Zn(C2H5)2 adsorbed on Ru(0001) precovered with 4.9 C2H5 per nm², 1.02 nm² cell by rev-vdW-DF2 (remark: an adsorbed state may be short-lived; the layer has a lower arrangement that the search missed; the search may have missed a lower arrangement of the layer) -> shortest interfacial Zn–Ru bond, adsorbate Zn to surface Ru 2.58 Å, d_max(Zn-C) within the adsorbate 2.06 Å, C–C bond distance in the adsorbate 1.53 Å